First-principles data

Ta3Si5C8 (Pm), neutral Ta vacancy (site 2 of 3), 32-atom cell, from the pure elements; r2SCAN+SOC (remark: doubtful: it includes the strain energy of another functional's geometry); formation energy 2.07 eV
LaScZn4 (F-43m), neutral Sc-on-La antisite, 24-atom cell, from the pure elements; r2SCAN meta-GGA; formation energy -0.02 eV
Mg$_{3}$Cu$_{8}$Zn (Cm, #8), neutral Cu-site vacancy ($\mathrm{V_{Cu}}$) (site 2 of 6), 36-atom cell, from the pure elements; DFT (PBEsol); formation energy 1.20 eV
Cd$_{2}$HgTe$_{3}$ (Cm, #8), neutral Te-site vacancy ($\mathrm{V_{Te}}$) (site 1 of 6), 36-atom cell, from the pure elements; HSE06 hybrid DFT (remark: doubtful: it includes the strain energy of another functional's geometry); formation energy 2.81 eV
Ga$_{9}$NAs$_{8}$ (P31m, #157), neutral Ga-site vacancy ($\mathrm{V_{Ga}}$) (site 4 of 4), 36-atom cell, from the pure elements; DFT (PBEsol) (remark: doubtful); formation energy 2.64 eV
Sc3Pd2In4 (P-6), neutral Pd-on-Sc antisite, 27-atom cell, from the pure elements; HSE06 hybrid DFT (remark: doubtful: it includes the strain energy of another functional's geometry); formation energy 1.17 eV
SnSi$_{3}$C$_{2}$Ge$_{2}$ (C2, #5), neutral Ge-site vacancy ($\mathrm{V_{Ge}}$), 32-atom cell, from the pure elements; PET-OMat-S (machine-learned potential); formation energy 2.02 eV
ZrNiSi (Pnma, #62), neutral Zr-on-Ni antisite defect ($\mathrm{Zr_{Ni}}$), 24-atom cell, from the pure elements; DFT (PBEsol); formation energy 2.57 eV
HfNb$_{3}$V$_{2}$N$_{6}$ (P3m1, #156), neutral N-site vacancy ($\mathrm{v_{N}}$) (site 1 of 6), 48-atom cell, from the pure elements; PET-MAD-S 1.6 (machine-learned potential); formation energy 1.83 eV
Sn2Si2Ge3 (P1), neutral Si vacancy (site 3 of 4), 42-atom cell, from the pure elements; r2SCAN meta-GGA (remark: doubtful: it includes the strain energy of another functional's geometry); formation energy 2.72 eV
InGaB$_{2}$P$_{4}$ (Amm2, #38), neutral P-on-Ga antisite defect ($\mathrm{P_{Ga}}$), 32-atom cell, from the pure elements; OFR2 (remark: doubtful: it includes the strain energy of another functional's geometry); formation energy 2.35 eV
Sr$_{2}$ZnGeN (P$\bar{1}$, #2), neutral Zn-site vacancy ($\mathrm{V_{Zn}}$), 30-atom cell, from the pure elements; r2SCAN+SOC (remark: doubtful: it includes the strain energy of another functional's geometry); formation energy -0.17 eV
MnIr7 (I4/mmm), neutral Mn vacancy, 32-atom cell, Ir-rich; DFT (PBEsol); formation energy 1.83 eV
HfSnO$_{4}$ (Cmmm, #65), neutral H interstitial defect ($\mathrm{H_{i}}$), 48-atom cell, from the pure elements; OFR2 (remark: doubtful: it includes the strain energy of another functional's geometry); formation energy 1.34 eV
LaAg$_{9}$Zn$_{3}$ (P$\bar{1}$, #2), neutral Zn-site vacancy ($\mathrm{V_{Zn}}$) (next to 10 Ag), 26-atom cell, from the pure elements; MACE-MPA-0 (machine-learned potential); formation energy 0.90 eV
ScIr$_{2}$In (Fm$\bar{3}$m, #225), neutral Sc-on-In antisite defect ($\mathrm{Sc_{In}}$), 32-atom cell, from the pure elements; r2SCAN+SOC; formation energy -1.63 eV
Sr$_{2}$Cu$_{3}$Se$_{2}$O$_{2}$ (I4/mmm, #139), neutral Se-site vacancy ($\mathrm{V_{Se}}$), 36-atom cell, from the pure elements; r2SCAN+D3(BJ) (remark: doubtful: it includes the strain energy of another functional's geometry); formation energy 3.30 eV
Ca$_{2}$ZnGa$_{3}$Al$_{4}$ (P$\bar{4}$m2, #115), neutral Ga-site vacancy ($\mathrm{V_{Ga}}$) (4-fold site), 30-atom cell, from the pure elements; r2SCAN+D4; formation energy 1.14 eV
tetragonal BaTiO$_{3}$ (P4mm, #99), neutral O-site vacancy ($\mathrm{V_{O}}$) (next to 1 Ti), 30-atom cell, from the pure elements; MACE-MPA-0 (machine-learned potential) (remark: doubtful: the cells may differ in a second way, such as a distortion that only some of them made, so their differences needn't come from the stated change); formation energy 4.86 eV
Hf$_{2}$PdAl$_{3}$ (P6$_{3}$/mmc, #194), neutral Pd-on-Al antisite defect ($\mathrm{Pd_{Al}}$), 36-atom cell, from the pure elements; vdW-DF2 (remark: doubtful: it includes the strain energy of another functional's geometry); formation energy -0.11 eV
LiSc2RuO6 (P21/c), neutral Ru vacancy, 40-atom cell, from the pure elements; vdW-DF2 (remark: not the ground state; doubtful: it includes the strain energy of another functional's geometry); formation energy 6.13 eV
Bi$_{4}$V$_{2}$O$_{11}$ (P$\bar{1}$, #2), neutral O-site vacancy ($\mathrm{v_{O}}$) (site 4 of 6), 34-atom cell, from the pure elements; BEEF-vdW (remark: doubtful: it includes the strain energy of another functional's geometry); formation energy 5.21 eV
ZrPtAl (P$\bar{6}$2c, #190), neutral Xe interstitial defect ($\mathrm{Xe_{i}}$), 36-atom cell, from the pure elements; DFT (PBEsol); formation energy 10.03 eV
Hf2TiSSe5 (P3m1), neutral Hf vacancy (next to 3 S and 3 Se), 36-atom cell, from the pure elements; vdW-DF-cx (remark: doubtful: it includes the strain energy of another functional's geometry); formation energy 6.70 eV
CaCu$_{2}$Bi$_{2}$O$_{4}$Se$_{2}$ (I4/mmm, #139), neutral Bi-site vacancy ($\mathrm{V_{Bi}}$), 33-atom cell, from the pure elements; r2SCAN meta-GGA (remark: doubtful: it includes the strain energy of another functional's geometry); formation energy 7.91 eV
MgIrZn2O6 (R3), neutral Ir vacancy, 40-atom cell, from the pure elements; HSE06 hybrid DFT (remark: doubtful: it includes the strain energy of another functional's geometry); formation energy 9.41 eV
Ag$_{3}$In (C2/m, #12), neutral N interstitial defect ($\mathrm{N_{i}}$), 32-atom cell, In-rich; DFT (PBEsol); formation energy 2.53 eV
Sr$_{4}$MoVO$_{8}$ (Cmmm, #65), neutral Sr-site vacancy ($\mathrm{v_{Sr}}$) (site 1 of 2), 28-atom cell, from the pure elements; r2SCAN meta-GGA; formation energy 4.32 eV
Ta2MoRh9 (P4/mmm), neutral Rh vacancy (site 4 of 4), 48-atom cell, from the pure elements; r2SCAN meta-GGA; formation energy 2.76 eV
Rh$_{2}$NiInC (P4/mmm, #123), neutral Ni-site vacancy ($\mathrm{V_{Ni}}$), 30-atom cell, from the pure elements; TM (remark: doubtful: it includes the strain energy of another functional's geometry); formation energy 0.99 eV
Ti2WMoS8 (Imm2), neutral S vacancy (site 1 of 4), 24-atom cell, from the pure elements; optPBE-vdW (remark: doubtful: it includes the strain energy of another functional's geometry); formation energy 3.30 eV
HfTiSSe$_{3}$, neutral Ti-site vacancy ($\mathrm{V_{Ti}}$) in a sheet, 36-atom cell, from the pure elements; PET-OMAD-S (machine-learned potential); formation energy 5.76 eV